DFT results

compound, symmetry, system, functional, remark, result, measured
Al2O3, #160, +1.2% uniaxial strain along [0001], DFT (PBEsol), -, lattice parameter along the a axis 3.007 Å; unit-cell edge length c 17.50 Å; mass density 3.707 g/cm3; avg. NN distance r_NN 1.871 Å; shortest Al–neighbor distance in the first coordination shell 1.736 Å; d_max from Al to its first coordination shell 1.992 Å, unstrained Al2O3 (phase not stated): density 3.96 g/cm³
TmLa, P-6m2, -, DFT (PBE), -, E_form 0.02 eV atom⁻¹, -
AlInScN3, #156, -1.5% uniaxial strain along [1-100], DFT-LDA, -, average lateral strain 0.371 %, -
TiSiC2, #156, -, WC, -, electron band mass 0.90 m_0, -
ordered In0.25Ga0.25Al0.5P, #8, -4.5% biaxial strain in the (001) plane, GFN1-xTB (tight binding), -, V/N 21.6 Å^3/atom, -
K5Cl4I, R-3m, at 1 GPa, DFT (PBEsol), -, V/N 31.1 Å^3/atom, -
KO3Br, #160, -1% biaxial strain in the (0001) plane, DFT (PBE), -, ε_s 6.4, "unstrained KO3Br (R3m): static permittivity 7.3 (298 K, at 2 MHz)"
ordered AlP0.25As0.25Sb0.5, #8, +2% biaxial strain in the (100) plane, DFT (PBEsol), -, frequency of the lowest Γ-point optical mode (negative values denote imaginary frequencies) 57.51 cm⁻¹, -
cubic perovskite CsCdF3, Pm-3m, -, DFT-LDA, without LO-TO splitting, ω_max(Γ) 422 cm⁻¹, -
AlB7N8, #8, at 1 GPa, r2SCAN+rVV10, -, computed minimum vertical band gap 2.498 eV, -
TaScO4, #115, at 7.5 GPa, DFT (PBEsol), -, volumetric change -3.501 %, -
Al2GaNSb2, #156, -, DFT (PBE), -, computed band gap 0.00 eV, -
SnZr2Hf2S10, #164, -0.75% biaxial strain in the (0001) plane, PET-OMAD-S+D3(BJ) (machine-learned potential), -, V/N 20.3 Å^3/atom, -
SnTi2PbO6, #225, -, SevenNet-0 (machine-learned potential), -, G_H 82.49 GPa; Young's modulus (Voigt–Reuss–Hill average) 213.2 GPa; elastic constant C11 282.9 GPa; elastic constant C12 115.6 GPa; elastic constant C44 81.73 GPa, -
TaSi, #65, -, r2SCAN meta-GGA, -, density of states within about 0.2 eV of the Fermi energy 0.388 states/eV per atom; average v_F 8.817 10⁵ m/s; G_H 98.32 GPa; Young's modulus (Voigt–Reuss–Hill average) 251.5 GPa; ν_VRH 0.279; longitudinal acoustic velocity (polycrystalline average) 5.367 km/s, -
HgCd2BeTe4, #6, +0.75% biaxial strain in the (010) plane, AM05, -, electron band mass 0.07 m_0, -
Ni2PdCoFe4, #123, -, EAM (force field), doubtful: it relaxed to a cell whose proportions differ from the given one's by over 8%, frequency of the lowest Γ-point optical mode (negative values denote imaginary frequencies) 76.35 cm⁻¹, -
InHf3N4, #221, -, SevenNet-l3i5 (machine-learned potential), -, longitudinal acoustic velocity (polycrystalline average) 5.801 km/s; v_t (polycrystal) 2.868 km/s; elastic-constant Debye temperature T_D 418.0 K, -
LiMg2Ge, #216, -, PET-OMAD-S (machine-learned potential), -, E_form -0.13 eV atom⁻¹, -
ordered Sn0.125Ge0.125Si0.75, #160, at 1 GPa, DFT (PBE), -, frequency of the lowest Γ-point optical mode (negative values denote imaginary frequencies) 84.92 cm⁻¹, -
ordered Cd0.5Zn0.5MnTe2, #160, -0.8% uniaxial strain along [11-20], DFT (PBE), -, V/N 32.4 Å^3/atom, -
Bi2NiRu, #164, -0.8% biaxial strain in the (0001) plane, vdW-DF2, -, V/N 23.0 Å^3/atom, -
BP, P63mc, at 10 GPa, DFT-LDA, -, "frequency of the lowest Γ-point optical mode (negative values denote imaginary frequencies) 208.6 cm⁻¹; orientationally averaged electronic relative permittivity ε_r,∞ 9.120", BP (F-43m) at ambient pressure: electronic permittivity 7.8 (300 K)
BaPbZr2O6, Amm2, at 6 GPa, DFT (PBEsol), doubtful, m_h* (harmonic average over directions) 1.585 m_0, -
MgAgN, F-43m, -, LAK, -, E_form 0.27 eV atom⁻¹, -
In3AlGa2N6, P31m, -, PBE+D4, -, V/N 13.4 Å^3/atom, -
ordered Sc0.625Al0.375N, #12, -, PET-OMat-S (machine-learned potential), -, E_form -1.62 eV atom⁻¹, -
Ni2PdFe3, #12, -, WC, -, density of states within about 0.2 eV of the Fermi energy 0.808 states/eV per atom; spin polarization near the Fermi level -60.90 %; max. atomic spin moment m_s 2.797 μ_B, -
Mo2ZrO8, #15, +2% uniaxial strain along [100], DFT (PBE), -, d_max from Zr to its first coordination shell 2.386 Å; average lateral strain -0.965 %, -
GaBAsSb, #160, -, PET-OMat-S (machine-learned potential), -, elastic constant C44 41.99 GPa; ν_VRH 0.233; calculated Vickers hardness (empirical relation) 7.261 GPa; longitudinal acoustic velocity (polycrystalline average) 5.025 km/s; v_t (polycrystal) 2.965 km/s; elastic-constant Debye temperature T_D 354.3 K, -
BiSbS3, #12, -, DFT (PBE), -, computed band gap 0.27 eV, -
wurtzite MgTe, P63mc, "+3% uniaxial strain along [1-100], other dimensions held", DFT (PBEsol), -, computed minimum vertical band gap 2.201 eV, "unstrained MgTe (β, wurtzite, P63mc): band gap 3.49 eV (direct)"